Simulation summary

When a 2D sheet of NaTiWO<sub>4</sub> (sodium titanium tungsten oxide) (P3m1, trigonal) (1 monolayer) is calculated with optB86b-vdW, the total magnetic moment per atom is 0.09 μB per atom. We ran PBEsol on a (100)-oriented Co<sub>2</sub>La<sub>2</sub>O<sub>3</sub>Se<sub>2</sub> surface (I4/mmm, tetragonal) (thickness t = 4.0 Å) (remark: not the ground state) and found that its total magnetic moment per atom is 0.50 μB per atom.